Simulation summary

tetragonal YPd15Sn4 (115) surface in P4/mmm
functional: DFT (r2SCAN)
WF: 4.51 eV

FeCoB in P4/mbm
functional: DFT (r2SCAN)
mass per unit volume: 7.84 g/cm^3
energy above the lowest-energy combination of other phases: 48 meV atom⁻¹
cohesive energy (E_coh): 5.40 eV/atom
electronic density of states at the Fermi level N(EF): 0.68 per eV per atom

triclinic NaAuHfO3 in P-1
functional: DFT (r2SCAN)
ΔEf: -2.34 eV/atom

Zr3Ta3Si2B in P-62m
functional: DFT (r2SCAN)
mass per unit volume: 9.62 g/cm^3
energy above the lowest-energy combination of other phases: 87 meV atom⁻¹
cohesive energy (E_coh): 6.93 eV/atom
electronic density of states at the Fermi level N(EF): 0.47 per eV per atom